SiHCH₂CHCH₂(ads) on CoSi(100) with Co/Si termination by rev-vdW-DF2 -> net Bader charge of the adsorbate -0.05 e, adsorption-induced work function change at a coverage of one adsorbate per 1.17 nm² -0.48 eV, ω_max of the adsorbate (harmonic) 3076 cm⁻¹
Al in place of one Rh atom 4.3 Å below the Al/Rh-terminated RhAl(110) surface by BEEF-vdW on rescaled rev-vdW-DF2 geometries (remark: the same calculation in rev-vdW-DF2 missed its lab check on pure metals; run without spin, though it may be magnetic) -> formation energy of substitutional Al on the Rh site (referenced to the elemental solids) 2.65 eV
the reaction MoO(OH)* + H* → MoO* + H2O* on Si-terminated tetragonal MoSi2(112) by optB88-vdW//rev-vdW-DF2 (remark: the same calculation in rev-vdW-DF2 missed its lab check; the saddle is only one stage's, and another may be higher; DFT didn't follow the whole path) -> activation barrier with respect to the separately adsorbed reactants 1.62 eV
2H-molybdenum(IV) selenide, tantalum atom occupying a molybdenum lattice site by DD-RSH-CAM (remark: this method missed its lab check) -> most positive stable charge state 0.00 e, minimum stable charge state -1 e
low quartz (silicon(IV) oxide), fluorine atom occupying an oxygen lattice site, net spin 1 μB at charge 0 and 0 μB at charge -1, in a metastable form at charge -1 by DD-r2SCAN (remark: one charge is never the lowest (negative U)) -> configuration-coordinate difference ΔQ between the q = 0 and q = -1 equilibrium geometries 2.79 amu^½ Å, maximum atomic displacement between charge states 0 and -1 0.26 Å
Al3Sc (Pm-3m), Zr on Al's site by r2SCAN + defect scattering theory (remark: not checked against measurements) -> Δρ_0/c in the dilute limit 32.2 μΩ cm per at.%
gas-phase dissociative electron attachment e⁻ + LaCl2(OMe) → LaCl2⁻ + OCH3 by PBE0-D3(BJ)//ωB97X-D3(BJ) (remark: not checked against measurements) -> 0 K thermochemical threshold energy 3.65 eV
two-atom system of uncharged Cl and Hg in free space, lowest electronic state found, relative to the separate atoms by scalar-relativistic PBE0 (remark: not checked against measurements) -> interaction energy at a separation of 2.2 Å -0.960 eV